Calculated properties

When a Pca2_1 HfO2 (010) slab in vacuum (6 cation layers) (polar axis c, 2×1 cell, bare, doped with 1 Ti for Hf per 53 Å² cell, dopants in the outermost cation layer at the face with the higher vacuum level before doping) is calculated with r2SCAN+rVV10 (remark: not checked against measurements), the solution energy (taking up rutile TiO2 and giving off monoclinic HfO2) is -0.663 eV per Ti and the change on doping in the vacuum-level step (face with the higher vacuum level before doping minus face with the lower vacuum level before doping) is -0.20 eV.

We ran one-shot HSE06 on r2SCAN+rVV10 orbitals and geometries on a free-standing (-111) film of 6 cation layers cut from monoclinic (P21/c) ZrO2 (with 2 H2O taken up on each face, doped with 1 Ti for Zr per 44 Å² cell, dopants in the outermost cation layer) (remark: not checked against measurements) and found that its solution energy (taking up rutile TiO2 and giving off monoclinic ZrO2) is 0.247 eV per Ti.

We ran one-shot HSE06 on r2SCAN+rVV10 orbitals and geometries on a free-standing (001) film of 6 cation layers cut from antipolar orthorhombic (Pbca) Hf0.5Zr0.5O2 (indexed on a 10.0 × 5.2 × 5.1 Å cell, Hf and Zr in alternate planes, bare, doped with 1 Ti for Hf per 53 Å² cell, dopants in the second cation layer) (remark: not checked against measurements; includes a lasting rearrangement of the host) and found that its solution energy (taking up rutile TiO2 and giving off monoclinic HfO2) is 0.314 eV per Ti.